Computed values

3R-MoTe2, Fe replacing Mo, Fe doping level: 25% / optB88-vdW / cell spin magnetic moment: 2 μB / maximum atom-resolved spin moment: 2.026 μB
Mg3Pb3S5Se (P3m1), In substituting for Pb (site 3 of 3), 1 in 12 / PBEsol / cell spin magnetic moment: 0.998 μB / maximum atom-resolved spin moment: 0.235 μB
monoclinic In4Ga4S3Se5 (#6), neutral In vacancy (next to 1 Ga and 3 Se), 32-site supercell / LDA (remark: doubtful) / cell spin magnetic moment: 0.379 μB / maximum atom-resolved spin moment: 0.059 μB
monoclinic Sc9Al6C2N13 (#8), two solute atoms far from each other / PBEsol (remark: doubtful: the moment doesn't fit the electron count, so bands are partly filled on this k-mesh) / cell spin magnetic moment: 0.613 μB / maximum atom-resolved spin moment: 0.080 μB
monoclinic MgSnO2 (#6), Al replacing Sn (site 2 of 3), 1 out of 6 / rev-vdW-DF2 (remark: doubtful: the moment doesn't fit the electron count, so bands are partly filled on this k-mesh) / cell spin magnetic moment: 0.567 μB / maximum atom-resolved spin moment: 0.095 μB
rhombohedral LaCr2BO6 (#155), neutral Cr on the La site, 40-site supercell / MS2 / cell spin magnetic moment: 2.999 μB / maximum atom-resolved spin moment: 2.694 μB
rhombohedral CsGeBr3 (R3m), Al substituting for Ge, 1 in 7 / r2SCAN (remark: doubtful) / cell spin magnetic moment: 1 μB
tetragonal Ba3TiO5 (#140), neutral Ti vacancy, 36-site supercell / AM05 / cell spin magnetic moment: 4 μB / maximum atom-resolved spin moment: 0.534 μB
rhombohedral Mg3GaAlO6 (#160), neutral Ga vacancy, 44-site supercell / r2SCAN / cell spin magnetic moment: 3 μB / maximum atom-resolved spin moment: 0.609 μB
Ga3ScAl2N6 (P31m), Pb substituting for Ga, 16.7% Pb / r2SCAN / cell spin magnetic moment: 0.960 μB / maximum atom-resolved spin moment: 0.160 μB
α-CuAlCl4, neutral interstitial Cu, 24-site supercell / LDA (remark: doubtful) / cell spin magnetic moment: 0.002 μB / maximum atom-resolved spin moment: 0.000 μB
tetragonal Ge5SiN8 (#82), neutral N vacancy (next to 3 Ge), 28-site supercell / r²SCAN+D3(BJ)-ATM / cell spin magnetic moment: 1 μB / maximum atom-resolved spin moment: 0.098 μB